| crystal | symmetry | method | remark | result |
|---|---|---|---|---|
| Ag2LiScCl6 | Fm-3m | MS2 | doubtful: it includes the strain energy of another functional's geometry | heat of formation -1.25 eV/atom |
| NaCl-type HfC | - | PBE | without LO-TO splitting | highest-frequency Γ mode without LO–TO splitting 426 1/cm |
| Ag | Im-3m | LDA | - | electronic density of states near the Fermi level (within about 0.2 eV) 0.271 states/eV per atom; mean magnitude of the group velocity on the Fermi surface 13.95 10⁵ m/s |
| TaGeSi | P3₂12 | PBE | - | electronic density of states near the Fermi level (within about 0.2 eV) 0.382 states/eV per atom |